| compound | space group | functional | remark | formation enthalpy [eV per atom] |
|---|---|---|---|---|
| WMo3CrC5 | Amm2 | MS-PBEl | doubtful: it includes the strain energy of another functional's geometry | -0.01 |
| Cd2TlAlCl4 | Cm | DFT (r2SCAN) | - | -1.08 |
| C49 hafnium digermanide | - | DFT (PBEsol) | - | -0.57 |
| Fe6PtNi2 | P-3m1 | DFT (r2SCAN) | doubtful: it includes the strain energy of another functional's geometry | 0.03 |
| MoSn2S4Se2 | C2/m | PET-OMAD-S (machine-learned potential) | doubtful: it includes the strain energy of another functional's geometry | -0.39 |
| BaCaAsBr | R-3m | DFT (PBEsol) | - | -1.62 |
| H8N2ClF | F-43m | WC | - | -0.94 |
| Sb2S2Se | R-3m | rev-vdW-DF2 | - | -0.30 |
| TiPt2Se5Te | Cm | optB88-vdW | doubtful: it includes the strain energy of another functional's geometry | -0.53 |
| CdTiN2 | I-42d | MS1 | - | -0.67 |
| In2SiSTe2 | P3m1 | optPBE-vdW | - | -0.17 |
| ordered MoSe1.5Te0.5 | R3m | hybrid DFT (HSE06) | doubtful: it includes the strain energy of another functional's geometry | -0.58 |
| NdSH | P4/nmm | SevenNet-0 (machine-learned potential) | - | -1.53 |
| Nb3VSe10 | Pm | r2SCAN+D3(BJ) | - | -0.58 |
| Na2AlH5 | P4/mmm | r2SCAN+SOC | - | -0.21 |
| HfTi2C2 | P3m1 | RPA@r2SCAN | doubtful: it includes the strain energy of another functional's geometry | -0.71 |
| Cu3Co | Immm | DFT (PBEsol) | - | 0.19 |
| Ba2Pd4AuP3 | P-4m2 | hybrid DFT (HSE06) | - | -0.75 |
| AlSe2 | P63/mmc | PBEsol+D3(BJ) | doubtful: it includes the strain energy of another functional's geometry | -0.42 |
| ScAgCu4 | F-43m | DFT (r2SCAN) | - | -0.21 |
| GaAlNAs | P3m1 | DFT (r2SCAN) | - | -0.37 |
| Ba2Li6In | P-3m1 | hybrid DFT (HSE06) | - | -0.12 |
| PZT 50/50 | Fm-3m | r2SCAN+rVV10 | - | -2.72 |
| sulvanite-type Cu3NbTe4 | - | MACE-MPA-0 (machine-learned potential) | - | -0.12 |
| Cd2Ge2Sb3P | C2 | TM | doubtful: it includes the strain energy of another functional's geometry | 0.09 |
| Sc4IrCoNi2 | R-3m | vdW-DF2 | doubtful: it includes the strain energy of another functional's geometry | -0.67 |
| Ag4Ir5 | I4/mmm | DFT (r2SCAN) | - | 0.10 |
| YPd2Zn | Pmma | WC | doubtful: it includes the strain energy of another functional's geometry | -0.67 |
| AgIn4 | R-3m | MACE-MPA-0 (machine-learned potential) | - | 0.02 |
| C6H2F2N2O | P212121 | r2SCAN+rVV10 | doubtful: it includes the strain energy of another functional's geometry | -0.19 |
| SbICl6 | P-421m | SevenNet-l3i5+D3(BJ) (machine-learned potential) | - | -0.65 |
| Ce2Pt4ZnSn3 | P-4m2 | hybrid DFT (HSE06) | doubtful: it includes the strain energy of another functional's geometry | -1.13 |